First-principles data

Q: What does DFT (r2SCAN) give for cubic ordered Sr0.75Ca0.25Tl3 (No. 229)?
A: The volume is 29.7 Å³/atom.